PBEsol gives Si: silicon with 1 B, 1 N and 2 H added, and 1 Si removed, structure 90db29 an energy relative to the initial configuration of -3.09 eV.